Calculations on a neutral Pt vacancy defect in monoclinic Y4PtSe2S [P2/m, monoclinic] (32-atom cell, from the pure elements) with vdW-DF2 (remark: doubtful: it includes the strain energy of another functional's geometry) yield a defect formation energy of 2.95 eV.

With DFT-PBEsol, we obtain for monoclinic Nb2VSe4 [C2/m, monoclinic] (remark: not the ground state) a density of states within about 0.2 eV of the Fermi level of 0.440 states/eV per atom, a spin polarisation near the Fermi level of 30.45 % and a largest spin moment on one atom of 1.819 μB.

Calculations on the orthorhombic AuAg4Al(010) surface [Cmmm, orthorhombic] (12.5 Å film) with DFT (LDA) (remark: doubtful: it includes the strain energy of another functional's geometry) yield a surface energy of 1.31 J/m2.

Calculations on the tetragonal LaTi2Ga4(101) surface [I4/mmm, tetragonal] (12.7 Å film) with DFT (LDA) yield a density of states within about 0.2 eV of the Fermi level of 1.021 states/eV per atom.

Calculations on Si substituting for Al (next to 6 Al, 2 Cu, 2 Ti and 2 W) in Ti2WCuAl8 [Amm2] (1 in 24) with DFT-HSE06 (remark: doubtful: it includes the strain energy of another functional's geometry) yield a substitution energy of 0.34 eV.

Calculations on the (010) surface of BaHOBr [Pnma] (8.6 Å film) with HSEsol+SOC yield an electron affinity of 1.66 eV.

With N12-SX, we obtain for a sheet of Hf4Se5Te3 [Pm] (1 layer) a calculated smallest direct gap of 0.633 eV.

Calculations on Hf3Zr3GeSi2 [P-62m] with AM05 yield a calculated band gap of 0.00 eV.

Calculations on the cubic Na2PdH6(111) surface [Fm-3m, cubic] (4.2 Å film) with WC yield an electron affinity of 2.04 eV.

With PET-OMat-S+D3(BJ) (machine-learned potential), we obtain for Na2PtI6 [R-3] a bulk modulus of 18 GPa.

Calculations on the tetragonal Cs3Au2Br(101) surface [P4/mmm, tetragonal] (8.0 Å film) with MS1 yield a surface energy of 0.25 J/m2.

Calculations on O-site N (site 1 of 3) in orthorhombic CdGa2O4 [Ama2, orthorhombic] (1 in 24) with SevenNet-l3i5 (machine-learned potential) yield a substitution energy of 4.21 eV.

Calculations on the tetragonal V5Al4(110) surface [I4/mmm, tetragonal] (12.2 Å film) with PET-OMat-S (machine-learned potential) yield a surface energy of 1.62 J/m2.

With DFT (LDA), we obtain for the (110) surface of Y5NiSe4 [I4/m] (12.6 Å film) a work function of 3.48 eV.

With DFT-r2SCAN, we obtain for vanadium-site Nb in hexagonal V2Fe3Si [P63/mmc, hexagonal] (1 in 12) a density of states within about 0.4 eV of the Fermi level of 0.730 states/eV per atom.

With DFT-HSE06, we obtain for a neutral Ru vacancy defect in tetragonal Ru2NiB2 [P4/mbm, tetragonal] (40-atom cell, from the pure elements) (remark: doubtful: it includes the strain energy of another functional's geometry) a defect formation energy of 1.50 eV.

With r²SCAN+rVV10, we obtain for the tetragonal Ag3CuAl3(110) surface [I4mm, tetragonal] (6.3 Å film) a work function of 4.52 eV.

With BEEF-vdW, we obtain for the (001) surface of Sc4O5 [I4/m] (8.6 Å film) a work function of 2.36 eV.

With DFT-PBEsol, we obtain for Sn-site Ge (site 2 of 2) in trigonal SnSi3 [P3m1, trigonal] (1 in 8) a density of states within about 0.4 eV of the Fermi level of 0.096 states/eV per atom.

With rMS-RPBEl, we obtain for the trigonal MgCd2Se2Te(11-20) surface [P3m1, trigonal] (4.4 Å film) an ionization energy of 5.76 eV.

With DFT-PBEsol, we obtain for the orthorhombic MnFe5Co2(010) surface [Cmm2, orthorhombic] (9.9 Å film) (remark: doubtful) a calculated band gap of 0.00 eV.

Calculations on a neutral Ga vacancy defect (site 2 of 2) in tetragonal BaSrGa2Al2 [P4mm, tetragonal] (24-atom cell) with r²SCAN+SOC yield a density of states within about 0.4 eV of the Fermi level of 0.403 states/eV per atom.

With r²SCAN+D3(BJ), we obtain for Li2OsCl6 [R-3] a spin polarisation near the Fermi level of -99.38 % and a largest spin moment on one atom of 1.313 μB.

With DFT-HSE06, we obtain for rhombohedral HgZn5Te6 [R3, rhombohedral] a calculated widest gap near the Fermi level of 1.722 eV and a calculated gap between filled and empty levels of 1.722 eV.